InGaZnO<sub>4</sub> (amorphous, low density, 5.53 g/cm³), O atom (bonded to 1 Ga and 3 Zn; 3.49 Å from the defect) at an O vacancy holding one H (charge -1; as H on metal; the missing O was bonded to 1 In, 1 Ga and 1 Zn; nearest metals Zn at 1.8 Å, In at 2.4 Å, Ga at 2.8 Å, In at 2.9 Å and Zn at 3.0 Å); DFT (r2SCAN) (remark: such values missed their lab check; a learned potential made the glass; metals trap two of the electrons, and in HSE06 such forms are almost never as stable as charge +1; includes a lasting rearrangement of the glass); ¹⁷O quadrupole coupling C_Q (eQV_zz/h): 2.02 MHz; quadrupolar asymmetry parameter η<sub>Q</sub>: 0.10
amorphous In-Ga-Zn oxide (In:Ga:Zn = 1:1:2), O atom (bonded to 1 In and 3 Zn; 2.62 Å from the defect) at an O vacancy (charge 0; the missing O was bonded to 2 In and 2 Zn; nearest metals Zn at 1.7 Å, In at 1.8 Å, In at 2.5 Å, Zn at 2.6 Å and Zn at 3.5 Å); DFT (r2SCAN) (remark: such values missed their lab check; a learned potential made the glass); ¹⁷O quadrupole coupling C_Q (eQV_zz/h): -1.81 MHz; quadrupolar asymmetry parameter η<sub>Q</sub>: 0.56
amorphous In-Ga-Zn oxide (In:Ga:Zn = 1:4:1), O atom (bonded to 1 In and 3 Ga; 2.82 Å from the defect) at interstitial H (charge -1; as H on metal; nearest metals Ga at 1.6 Å, Ga at 2.2 Å, Ga at 3.2 Å, Ga at 3.3 Å and In at 3.4 Å); DFT (r2SCAN) (remark: such values missed their lab check; a learned potential made the glass; usually not the lowest form at this charge; includes a lasting rearrangement of the glass); ¹⁷O quadrupole coupling C_Q (eQV_zz/h): 3.79 MHz; quadrupolar asymmetry parameter η<sub>Q</sub>: 0.77
non-crystalline In-Ga oxide of metal composition In:Ga = 1:1, O atom (bonded to 3 In and 1 Ga; 2.71 Å from the defect) at interstitial H (charge -1; as a hydroxyl; nearest metals In at 2.4 Å, In at 2.5 Å, Ga at 2.8 Å, In at 2.9 Å and In at 3.0 Å); LAK on r2SCAN geometries (remark: such values missed their lab check; a learned potential made the glass; it may ionize in a larger cell; metals trap two of the electrons, and in HSE06 such forms are almost never as stable as charge +1; includes a lasting rearrangement of the glass; the sign means little, as η is near 1); ¹⁷O quadrupole coupling C_Q (eQV_zz/h): 2.89 MHz
a-InGaZnO (In:Ga:Zn = 1:1:4), O atom (bonded to 1 In and 3 Zn; 3.27 Å from the defect) at an O vacancy (charge 0; the missing O was bonded to 4 Zn; nearest metals Zn at 1.5 Å, Zn at 1.8 Å, Zn at 1.9 Å, Zn at 3.2 Å and Zn at 3.3 Å); DFT (r2SCAN) (remark: such values missed their lab check; a learned potential made the glass); ¹⁷O quadrupole coupling C_Q (eQV_zz/h): -1.78 MHz; quadrupolar asymmetry parameter η<sub>Q</sub>: 0.73
amorphous In-Ga-Zn oxide (In:Ga:Zn = 1:3:6), O atom (neighbours Zn at 1.93 Å (which has 4 O), Zn at 1.95 Å (4 O), Zn at 2.01 Å (5 O), In at 2.45 Å (4 O); 3.71 Å from the defect) at an O vacancy holding one H (charge -1; as H on metal; the missing O was bonded to 1 In, 1 Ga and 2 Zn; nearest metals Ga at 1.9 Å, Zn at 2.0 Å, Zn at 2.3 Å, In at 2.9 Å and Zn at 3.5 Å); DFT (r2SCAN) (remark: such values missed their lab check; a learned potential made the glass; it may ionize in a larger cell; metals trap two of the electrons, and in HSE06 such forms are almost never as stable as charge +1); ¹⁷O quadrupole coupling C_Q (eQV_zz/h): -2.76 MHz; quadrupolar asymmetry parameter η<sub>Q</sub>: 0.57
a-InGaZnO (In:Ga:Zn = 4:2:3), O atom (bonded to 1 In, 1 Ga and 1 Zn; 3.17 Å from the defect) at interstitial H (charge -1; as a hydroxyl; nearest metals Ga at 2.3 Å, Zn at 2.5 Å, Zn at 2.5 Å, Zn at 2.5 Å and Ga at 2.6 Å); LAK on r2SCAN geometries (remark: such values missed their lab check; a learned potential made the glass; it may ionize in a larger cell; metals trap two of the electrons, and in HSE06 such forms are almost never as stable as charge +1); ¹⁷O quadrupole coupling C_Q (eQV_zz/h): 5.27 MHz
a-InGaZnO (In:Ga:Zn = 2:1:2), O atom (bonded to 3 In and 1 Ga; 3.77 Å from the defect) at an O vacancy holding two H (charge +2; as one H on metal and a hydroxyl; the missing O was bonded to 3 In and 1 Ga; nearest metals Ga at 1.8 Å, In at 2.3 Å, In at 2.5 Å, In at 2.5 Å and Ga at 3.6 Å); LAK on r2SCAN geometries (remark: such values missed their lab check; a learned potential made the glass; the sign means little, as η is near 1); ¹⁷O quadrupole coupling C_Q (eQV_zz/h): -2.27 MHz